PET-MAD-S 1.6 (machine-learned potential) predicts that GaRh$_4$Y$_2$B$_3$C$_2$ [Amm2, No. 38] has a highest Gamma-point phonon wavenumber of the calculated cell of 1229 cm-1.
GGA-PBEsol predicts that Rb$_2$SeCl$_4$IBr [I4mm, No. 107] has a highest Gamma-point phonon wavenumber of the calculated cell of 264.5 cm-1.
MACE-MPA-0 (machine-learned potential) predicts that Y$_2$O [Fddd, No. 70] has a highest Gamma-point phonon wavenumber of the calculated cell of 294.5 cm-1.
PET-MAD-S 1.6 (machine-learned potential) predicts that VNb$_4$Ge [Amm2, No. 38] has a highest Gamma-point phonon wavenumber of the calculated cell of 249.6 cm-1.
GGA-PBEsol gives Ni$_2$Rb$_3$CsO$_4$ [Amm2, No. 38] a highest Gamma-point phonon wavenumber of the calculated cell of 838.8 cm-1, a largest atomic spin magnetic moment of 1.206 Bohr magnetons and an energy of mixing ΔE$_{mix}$ (reference states: Cs$_2$NiO$_2$ and Rb$_2$NiO$_2$, both in space group I4/mmm) of 6.036 meV/atom.
r²SCAN predicts that K$_3$Cs$_3$BrCl$_2$I$_3$ [Cm, No. 8] has a highest Gamma-point phonon wavenumber of the calculated cell of 119.1 cm-1 and an energy of mixing ΔE$_{mix}$ (reference states: CsKBrI and CsKClI, both in space group R3m) of 1.057 meV/atom.
r²SCAN gives Cu2SiSe3 [Imm2] a highest Gamma-point phonon wavenumber of the calculated cell of 432.8 cm-1.
r²SCAN gives cubic spinel zinc indate a highest Gamma-point phonon wavenumber of the calculated cell of 596.4 cm-1.
SevenNet-0 (machine-learned potential) predicts that LaCo2Si2 [Fmmm] has a highest Gamma-point phonon wavenumber of the calculated cell of 357.2 cm-1.
HSE gives ZnMnSr$_2$O$_2$Te$_2$ [Cm, No. 8] a highest Gamma-point phonon wavenumber of the calculated cell of 600.5 cm-1 and a largest atomic spin magnetic moment of 3.997 Bohr magnetons.
SevenNet-0+D3(BJ) (machine-learned potential) predicts that AsSeCl [P2$_1$/m, No. 11] has a highest Gamma-point phonon wavenumber of the calculated cell of 244.3 cm-1.
r²SCAN predicts that SrAu2GeS2Se2 [C2] (remark: doubtful: it relaxed to a cell whose proportions differ from the given one's by over 8%) has a highest Gamma-point phonon wavenumber of the calculated cell of 374.9 cm-1.